Computed values

clean Ru(0001), band of the symmetric Ru-Ti stretch of Ti bonded to two Cl and four Ru (mixed with the symmetric Ti-Cl stretch of Cl bonded to Ru and Ti; one mode per cell) at the reacting site after the step TiCl3* → TiCl2* + Cl* (earlier: TiCl4 dissociates at its bond to Cl), 1.0 nm² cell by r²SCAN+rVV10 (remark: such values missed their lab check in r2SCAN+rVV10; the product may have lower forms) → harmonic wavenumber 317 cm-1